Computed values

Compound; Symmetry; Case; Method; Result
L12 AuCu3; Pm-3m; paired Au-on-Cu and Cu-on-Au antisites, charge: 0; r2SCAN; formation energy of a close antisite pair 0.36 eV
Ca3Ge4; P6_3/m; B at the Ge position (B_Ge), Wyckoff position 2d (2/3, 1/3, 0.25); HSE06; "E(0/−) - E_VBM 0.02 eV; E_CBM - E(0/−) 0.68 eV"